Calculated properties

Q: What does hybrid DFT (HSE06) give for a neutral Sc vacancy in ScFeSi [P4/nmm] (24-atom cell, from the pure elements) (remark: doubtful: it includes the strain energy of another functional's geometry)?
A: The formation energy is 3.75 eV.

Q: What does DFT-PBEsol give for a neutral Te interstitial in SrRuTeO6 [P312] (27-atom cell, from the pure elements) (remark: doubtful)?
A: The formation energy is 3.43 eV.

Q: What does PET-OMat-S (machine-learned potential) give for v_{Y}^{×} (12-fold site) in Y5AgCu2 [I4/mcm] (32-atom supercell, elemental reference states)?
A: The formation energy is 1.71 eV.

Q: What does DFT-PBEsol give for a neutral In vacancy (site 1 of 2) in CaIn2PbBr6 [R3] (30-atom cell, from the pure elements)?
A: The formation energy is 0.96 eV.

Task: estimate the r²SCAN+D3(BJ)-ATM result for a neutral As interstitial in InGaAsSb [Pmm2] (24-atom cell, from the pure elements).
Answer: formation energy 2.65 eV

Q: What does hybrid DFT (HSE06) give for v_{Ca}^{×} in CaAgBi [Cmc21] (24-atom supercell, elemental reference states) (remark: doubtful: it includes the strain energy of another functional's geometry)?
A: The formation energy is 2.80 eV.

Task: estimate the hybrid DFT (HSE06) result for Fe_{Hf}^{×} in Hf2MoFe3 [R-3m] (24-atom supercell, elemental reference states) (remark: not the ground state; doubtful: it includes the strain energy of another functional's geometry).
Answer: formation energy 0.91 eV

Task: estimate the DFT-PBEsol result for v_{S}^{×} (4-fold site) in lacunar spinel Nb4GaS8 (26-atom supercell, elemental reference states).
Answer: formation energy 3.01 eV

Q: What does DFT (r2SCAN) give for Ag_{i}^{×} in KAgHfF6 [P312] (27-atom supercell, elemental reference states)?
A: The formation energy is 2.09 eV.

Q: What does hybrid DFT (HSE06) give for Pt_{Zn}^{×} in Hf3PtCu2Zn3 [P31m] (27-atom supercell, elemental reference states) (remark: doubtful: it includes the strain energy of another functional's geometry)?
A: The formation energy is -1.26 eV.

Task: estimate the DFT (r2SCAN) result for a neutral Al vacancy (4-fold site) in BaMgAl2Si [Imm2] (25-atom cell, from the pure elements).
Answer: formation energy 1.14 eV

Task: estimate the rev-vdW-DF2 result for a neutral As interstitial in CuGeAsTe [R3m] (28-atom cell, from the pure elements) (remark: doubtful: it includes the strain energy of another functional's geometry).
Answer: formation energy 1.76 eV

Q: What does DFT (r2SCAN) give for v_{Nb}^{×} (site 2 of 5) in Nb14FePt [P4/mmm] (32-atom supercell, elemental reference states) (remark: doubtful: the cells may be in different spin or electronic states, so their differences needn't come from the stated change)?
A: The formation energy is 2.02 eV.

Task: estimate the hybrid DFT (HSE06) result for a neutral Cl interstitial in K2NaMnCl6 [I4/m] (30-atom cell, from the pure elements) (remark: doubtful: it includes the strain energy of another functional's geometry).
Answer: formation energy 1.64 eV

Task: estimate the SCAN+rVV10 result for As_{i}^{×} in Al6P4AsSb [Pm] (48-atom supercell, elemental reference states) (remark: doubtful: it includes the strain energy of another functional's geometry).
Answer: formation energy 3.16 eV

Task: estimate the r²SCAN+SOC result for N_{i}^{×} in Hf3Rh2NiGa2Al [Cm] (27-atom supercell, elemental reference states) (remark: doubtful: it includes the strain energy of another functional's geometry).
Answer: formation energy -0.88 eV

Task: estimate the DFT (LDA) result for v_{S}^{×} (site 4 of 4) in Pb4Sn3S4Se3 [Cm] (42-atom supercell, elemental reference states) (remark: doubtful: it includes the strain energy of another functional's geometry).
Answer: formation energy 2.59 eV

Q: What does hybrid DFT (HSE06) give for Au_{Pt}^{×} in Pt2PdAu9 [P4/mmm] (24-atom supercell, elemental reference states) (remark: doubtful: it includes the strain energy of another functional's geometry)?
A: The formation energy is -0.20 eV.

Q: What does r²SCAN+rVV10 give for v_{N}^{×} (site 3 of 4) in ZnAl4GeN6 [Cm] (36-atom supercell, elemental reference states) (remark: doubtful: it includes the strain energy of another functional's geometry)?
A: The formation energy is 4.39 eV.

Q: What does DFT (r2SCAN) give for a neutral copper-on-boron antisite defect (site 2 of 4) in Li6CuB4O10 [No. 1] (42-atom host supercell, chemical potentials taken from the elemental phases) (remark: doubtful: it includes the strain energy of another functional's geometry)?
A: The formation energy is 6.46 eV.

Task: estimate the DFT (LDA) result for a neutral Sn vacancy in SnGeSi6 [Pmm2] (32-atom cell, from the pure elements) (remark: doubtful: it includes the strain energy of another functional's geometry).
Answer: formation energy 2.61 eV

Task: estimate the DFT-PBEsol result for Zn_{i}^{×} in Cr4ZnGaS8 [I-4m2] (28-atom supercell, elemental reference states).
Answer: formation energy 1.98 eV

Q: What does MS-B86bl give for a neutral Ag-on-Y antisite (site 2 of 2) in Y3Pd12Ag [P4/mmm] (32-atom cell, from the pure elements) (remark: doubtful: it includes the strain energy of another functional's geometry)?
A: The formation energy is 3.47 eV.

Task: estimate the PET-OMat-S (machine-learned potential) result for v_{Cs}^{×} in CsPb2Cl5 [Immm] (32-atom supercell, elemental reference states).
Answer: formation energy 3.93 eV